{"compound": "LiNbO3-type LiTaO3", "system": "+0.8% (10-10) biaxial strain", "method": "DFT (r2SCAN)", "static relative permittivity": 38, "lab value": "unstrained LiTaO3 (R3c): static permittivity 41"}
{"compound": "monoclinic ordered Ba0.5Ca0.5Mg", "space_group": "C2/m, no. 12", "method": "optB88-vdW", "electronic DOS in a window of about ±0.4 eV centered on the Fermi energy [states/eV per atom]": 0.897}
{"compound": "monoclinic BaSrCd2F8", "space_group": "Cm, no. 8", "method": "DFT (r2SCAN)", "remark": "doubtful: the cell and its end members may not have kept one structure", "ΔE_mix vs. Cmc21 BaCdF4 and Cmc21 SrCdF4 [meV/atom]": 3.902}
{"compound": "orthorhombic Ga2AlPSb2", "space_group": "Imm2, no. 44", "method": "DFT (r2SCAN)", "orientationally averaged effective hole mass (harmonic average) [m₀]": 0.137, "Hill-averaged shear modulus G_H [GPa]": 38.76, "polycrystalline Young's modulus (Hill) [GPa]": 96.57, "Poisson's ratio from the Hill-averaged bulk and shear moduli": 0.246, "Vickers hardness predicted by an empirical model [GPa]": 5.852}